According to r2SCAN+rVV10, C<sub>18</sub>H<sub>17</sub>FO<sub>2</sub>S (P-1) has a mean net atomic charge of C from Bader analysis of 0.05 e, a mean net atomic charge of H from Bader analysis of 0.06 e, a mean net atomic charge of O from Bader analysis of -1.25 e, a mean net atomic charge of S from Bader analysis of 1.39 e and a mean net atomic charge of F from Bader analysis of -0.69 e.

At the r2SCAN level, HgAgPO<sub>4</sub> (Fdd2) shows a mean net atomic charge of Ag from Bader analysis of 0.73 e, a mean net atomic charge of Hg from Bader analysis of 1.18 e, a mean net atomic charge of P from Bader analysis of 3.85 e and a mean net atomic charge of O from Bader analysis of -1.44 e.